First-principles data

Compound & Symmetry & System & Functional & Result \\
\hline
CN & Pnnm & -4.5% biaxial strain in the (010) plane, other dimensions held & HISS & calculated band gap 6.90 eV \\
L12 Pd$_{3}$Ag & - & -2.25% biaxial strain in the (001) plane & MVS & density of states within about 0.2 eV of the Fermi level 0.999 states/eV per atom \\
Ti$_{4}$C & Pm-3m & - & OFR2 & density of states within about 0.4 eV of the Fermi level 1.402 states/eV per atom \\
In$_{2}$AlBAs$_{4}$ & Amm2 & - & PET-OMat-S (machine-learned potential) & elastic Debye temperature 282.3 K \\